Sr3Pd4Zn4 in I-43m
functional: r2SCAN meta-GGA
mean Bader atomic volume of strontium: 20.8 Å3
mean Bader atomic volume of palladium: 24.0 Å3
mean Bader atomic volume of zinc: 20.9 Å3

Ba₂O₆RuSr in Fm3̄m
functional: r2SCAN meta-GGA
E_form: -2.33 eV/atom